* BaPt4Pd8 (C2/m), neutral Pt-on-Pd antisite (14-fold site), 26-atom cell: hybrid DFT (HSE06) average DOS within approximately ±0.4 eV of the Fermi level 0.801 states/eV per atom
* monoclinic PbCdSn<sub>2</sub>Se<sub>4</sub> (Pm), neutral Sn vacancy (site 1 of 2), vs. pure elements, 32 atoms/cell: r²SCAN+rVV10 defect formation enthalpy ΔH<sub>f</sub> 0.6 eV
* rhombohedral BaSrPdGa (11-20) (R3m), 6.7 Å thick film: hybrid DFT (HSE06) theoretical E<sub>g</sub> 0.0 eV
* Ti<sub>2</sub>WSi<sub>2</sub>, (101) surface slab, with a thickness of about 11 Å, orientation given in the ordered crystal's own axes: hybrid DFT (HSE06) theoretical E<sub>g</sub> 0.0 eV